DFT results

Within SOGGA, Ge2In2S5 [P-3m1, trigonal] is found to have a density of states within about 0.2 eV of the Fermi energy of 0.192 states/eV per atom.

NaBrF4 [I-4] was studied in HSE06, where its computed minimum direct band gap equals 5.308 eV.

Within WC, aluminium (Al) (-2.4% strain applied along the [111] axis) is found to have a ρλ perpendicular to the c-axis of 4.854 10⁻¹⁶ Ω m² and a (ρλ)_c of 5.280 10⁻¹⁶ Ω m².

Within PBEsol, AlZr2 [I4/mcm, tetragonal] is found to have a density of states within about 0.2 eV of the Fermi energy of 1.115 states/eV per atom, an intraband plasma frequency ωp (isotropic average) of 3.732 eV, an ωp (basal plane) of 3.377 eV, a bare c-axis plasma frequency ωp,c of 4.356 eV, an orientationally averaged ρλ figure of merit of 12.08 10⁻¹⁶ Ω m² and a ρλ perpendicular to the c-axis of 14.29 10⁻¹⁶ Ω m².